Computed values

## BaIrRhP$_{2}$ (space group I-4m2), (100) slab, 3.9 Å film
r²SCAN+SOC results
DOS within ~0.2 eV of E$_{F}$: 1.040 states/eV per atom

## CsCuF$_{3}$ (space group I4/mcm), (100) slab, 12.9 Å film
rev-vdW-DF2 results
remark: doubtful
DOS within ~0.2 eV of E$_{F}$: 0.218 states/eV per atom